CuInO [P4222, tetragonal]
functional: WC
remark: doubtful: it includes the strain energy of another functional's geometry
formation energy per atom: -0.39 eV atom⁻¹